Relaxed structures from a DFT study of the reaction RuF5* → RuF4* + F* on Al-terminated RuAl(100) precovered with 2.8 CH3CH(CH2)CH3 per nm²

They can include metastable forms and reference structures, such as a clean host or a free molecule. Learned potentials proposed many of the starting structures, and made any amorphous part.

A slab (Al48C12H27Ru36), relaxed in rev-vdW-DF2 with the first 48 atoms held:
123
Lattice="10.7907 0 0 -4.1503 9.9606 0 0 0 27.5" pbc="T T F"
Al 0 0 6
Al 4.15 0.83 6
Al 8.3 1.66 6
Al 1.66 2.49 6
Al 5.81 3.32 6
Al -0.83 4.15 6
Al 3.32 4.98 6
Al 7.471 5.81 6
Al 0.83 6.64 6
Al 4.98 7.471 6
Al -1.66 8.3 6
Al 2.49 9.131 6
Ru 2.075 0.415 7.496
Ru 6.225 1.245 7.496
Ru -0.415 2.075 7.496
Ru 3.735 2.905 7.496
Ru 7.886 3.735 7.496
Ru 1.245 4.565 7.496
Ru 5.395 5.395 7.496
Ru -1.245 6.225 7.496
Ru 2.905 7.056 7.496
Ru 7.055 7.886 7.496
Ru 0.415 8.716 7.496
Ru 4.565 9.546 7.496
Al 0 0 8.993
Al 4.15 0.83 8.993
Al 8.3 1.66 8.993
Al 1.66 2.49 8.993
Al 5.81 3.32 8.993
Al -0.83 4.15 8.993
Al 3.32 4.98 8.993
Al 7.471 5.81 8.993
Al 0.83 6.64 8.993
Al 4.98 7.471 8.993
Al -1.66 8.3 8.993
Al 2.49 9.131 8.993
Ru 2.075 0.415 10.489
Ru 6.225 1.245 10.489
Ru -0.415 2.075 10.489
Ru 3.735 2.905 10.489
Ru 7.886 3.735 10.489
Ru 1.245 4.565 10.489
Ru 5.395 5.395 10.489
Ru -1.245 6.225 10.489
Ru 2.905 7.056 10.489
Ru 7.055 7.886 10.489
Ru 0.415 8.716 10.489
Ru 4.565 9.546 10.489
Al 4.159 0.833 11.99
Al 8.293 1.665 11.997
Al 1.649 2.487 11.972
Al 5.808 3.321 11.975
Al -0.831 4.147 11.973
Al 3.332 4.972 11.972
Al 7.473 5.803 11.991
Al 0.818 6.647 11.972
Al 4.979 7.486 11.976
Al -1.664 8.3 11.976
Al 2.496 9.132 11.973
Al -4.141 9.951 11.981
Ru 2.105 0.422 13.526
Ru 6.228 1.243 13.527
Ru -0.444 2.059 13.531
Ru 3.729 2.877 13.529
Ru 7.886 3.735 13.527
Ru 1.25 4.573 13.513
Ru 5.419 5.416 13.522
Ru -1.275 6.22 13.532
Ru 2.9 7.047 13.517
Ru 7.06 7.852 13.537
Ru 0.411 8.742 13.52
Ru 4.57 9.581 13.541
Al 1.635 2.484 14.78
Al 5.811 3.321 14.757
Al -0.834 4.145 14.777
Al 3.347 4.963 14.775
Al 0.8 6.658 14.773
Al 4.974 7.492 14.797
Al -1.66 8.305 14.798
Al 2.496 9.136 14.778
Al -4.118 9.942 14.784
Al 4.183 0.827 15.082
Al 8.278 1.686 15.09
Al 7.467 5.774 15.1
C 4.042 0.808 17.105
C 8.141 1.827 17.103
H 5.212 4.338 17.073
C 7.548 5.867 17.124
H -1.32 8.958 17.069
H 6.08 9.924 17.137
H 1.138 8.307 17.18
H 7.135 2.258 17.279
H -2.561 6.718 17.334
H 3.355 1.641 17.353
H 5.614 6.809 17.408
H 8.847 2.606 17.46
H 8.078 4.972 17.508
H 3.618 9.69 17.509
H 5.015 1.092 17.55
C -0.611 9.482 17.775
C 6.259 6.061 17.937
C 8.303 0.584 17.985
C 9.772 0.193 18.122
C 5.458 4.765 18.063
C 0.522 8.5 18.076
H 0.136 7.533 18.437
H 10.349 1.025 18.559
H 6.039 4.006 18.612
H 4.506 4.92 18.596
H 1.865 0.439 18.833
H 1.189 8.914 18.849
H 5.76 9.265 18.753
C -1.418 9.759 19.047
H 6.633 1.053 19.316
C 6.54 6.617 19.338
H 7.105 7.558 19.286
C 7.699 0.782 19.381
H -1.781 8.829 19.514
H 3.365 0.323 19.782
H 8.219 1.601 19.906
H 7.146 5.896 19.912
H 5.61 6.802 19.902
H 3.636 9.834 20
